Zn_i diffusion in hexagonal TaZn2 [P63/mmc, no. 194] (path: the easiest that leads in all three directions) was studied in r2SCAN on a learned potential's paths, where its migration barrier in all three directions equals 0.83 eV.

The (010) surface of Ag5BiO4 [P21/c] (ending in half a plane of Ag over O, from the bulk band edges) was studied in HSE, where its ionization energy equals 5.19 eV.

Within HSE, the (110) surface of Cu2GaAlTe4 [I-4] (ending in CuAlTe2 over CuGaTe2, from the bulk band edges) is found to have an electron affinity of 3.73 eV.

Bi-site Mg (Mg_Bi) in trigonal cesium bismuth bromide [P-3m1, no. 164] was studied in r2SCAN+rVV10 with HSE06 band edges (remark: further charges may be stable), where its transition level above valence band (0/-1) equals 1.18 eV and its transition level below conduction band (0/-1) equals 1.96 eV.